First-principles data

Calculations on the band of the antisymmetric C-H stretch of CH3 bonded to Si (6 modes per cell) at the reacting site after the step SiMe3Cl → SiMe3* + Cl* on clean silicon (100) surface with p(2×2) dimer buckling (in-plane cell area of 1.2 nm²) with DFT-PBEsol (remark: not checked against measurements; the product may have lower forms) yield an IR intensity per cell with the field normal to the surface of 6.2 km/mol.